First-principles data

WO2Cl2 in Fmm2 by r2SCAN -> net magnetization 0.00 μB per atom
BaBiO3 in Pm-3m by r2SCAN -> net magnetization 0.00 μB per atom
Li2MnS3 in C2/m by PBE -> net magnetization 0.00 μB per atom
AcCoO3 in Pm-3m by r²SCAN+U -> net magnetization 0.40 μB per atom
MoZnB in Cmcm by r2SCAN -> net magnetization 0.00 μB per atom
MgFeP8 in P-1 by r²SCAN+rVV10 -> net magnetization 0.00 μB per atom
LaFe12B6 in R-3m by r2SCAN -> net magnetization 1.36 μB per atom
Fe2Ge in Pbcm by r2SCAN -> net magnetization 1.66 μB per atom
VO(OH)2 in Imm2 by r²SCAN+U+rVV10 (remark: the magnetic order is undecided) -> net magnetization 0.00 μB per atom
Na2Au3Cd14 in R-3m by r2SCAN -> net magnetization 0.00 μB per atom
AgBiCr2O6 in Imm2 by r2SCAN -> net magnetization 0.40 μB per atom
Rb2ReI2Br4 in I4/m by r²SCAN+rVV10 -> net magnetization 0.00 μB per atom
Ni3Si in Pm-3m by PBE -> net magnetization 0.00 μB per atom
BaSrLu2O5 in P4/mmm by HSE06 -> net magnetization 0.00 μB per atom
TaOs in P4/mmm by r2SCAN (remark: the magnetic order is undecided) -> net magnetization 0.10 μB per atom
K2TiO3 in Cmcm by PBE -> net magnetization 0.00 μB per atom